1. hexagonal columbium carbide [No. 194]: r2SCAN, from the optical spectrum ħω_p (Drude) 3.93 eV
2. hexagonal GaZnCa [No. 187], wavelength: 633, thickness: 10: PBEsol, from the optical spectrum ħω_p (Drude) 5.52 eV
3. Na2PbBi [Fm-3m]: r2SCAN+rVV10, from the optical spectrum ħω_p (Drude) 7.18 eV
4. trigonal Zn5Au4K3 [No. 164], wavelength: 633, thickness: 10: r2SCAN+rVV10, from the optical spectrum ħω_p (Drude) 5.08 eV
5. orthorhombic SbI2F6 [No. 69]: r2SCAN, from the optical spectrum ħω_p (Drude) 3.64 eV
6. hexagonal GaMg2B2 [No. 194]: r2SCAN, from the optical spectrum ħω_p (Drude) 6.32 eV
7. D022 titanium trialuminide: r2SCAN, from the optical spectrum ħω_p (Drude) 4.41 eV
8. tetragonal Rh2BaB2 [No. 139]: r2SCAN, from the optical spectrum ħω_p (Drude) 3.16 eV
9. half-Heusler MgCuSb [F-43m]: r2SCAN, from the optical spectrum ħω_p (Drude) 2.20 eV
10. monoclinic W2TaTe6 [No. 8], wavelength: 633, thickness: 10: r2SCAN, from the optical spectrum ħω_p (Drude) 2.05 eV
11. CaInN [P4/nmm], wavelength: 633, thickness: 10: r2SCAN+rVV10, from the optical spectrum ħω_p (Drude) 4.77 eV
12. Li19Cu6Cl17 [Cmmm]: r2SCAN, from the optical spectrum ħω_p (Drude) 2.12 eV